Calculated properties

With G0W0@ωB97X-D3(BJ)//ωB97X-D3(BJ), we obtain for gaseous Hhfac (name: hexafluoroacetylacetone (enol)) (remark: not checked against measurements) a binding energy of occupied level 15 (counted from the highest, with levels of like energy grouped) of 20.9 eV, a binding energy of occupied level 16 (counted from the highest, with levels of like energy grouped) of 22.0 eV, a binding energy of occupied level 17 (counted from the highest, with levels of like energy grouped) of 22.7 eV, a binding energy of occupied level 18 (counted from the highest, with levels of like energy grouped) of 24.4 eV, a binding energy of occupied level 19 (counted from the highest, with levels of like energy grouped) of 25.3 eV and a binding energy of occupied level 20 (counted from the highest, with levels of like energy grouped) of 26.6 eV.